isolated slab with 6 metal-atom layers built from bulk P21/c ZrO2 in the (-111) orientation, clean surfaces, 1 Sr substituting for Zr and 1 O vacancy per 44 Å² cell, dopants in the central layers
functional: PBEsol on r²SCAN+rVV10 geometries
remark: not checked against measurements
energy to dissolve NaCl-structure SrO in the host and precipitate monoclinic ZrO2: 1.410 eV per Sr
absolute change in vacuum-level offset upon doping: 0.02 eV

freestanding (001)-oriented Hf0.5Zr0.5O2 thin film 6 cation layers thick, cut from the ferroelectric orthorhombic Pca2_1 phase, polar axis c, Hf and Zr in alternate planes, 1×2 cell, with 2 × (OH⁻ added on the positive face and H⁺ added on the negative face), doped with 1 Sr for Hf and 1 O vacancy per 53 Å² cell, dopants in the middle layers
functional: one-shot HSE06 on r²SCAN+rVV10 orbitals and geometries
remark: not checked against measurements; the doped film is only metastable
energy to dissolve NaCl-structure SrO in the host and precipitate monoclinic HfO2: -0.192 eV per Sr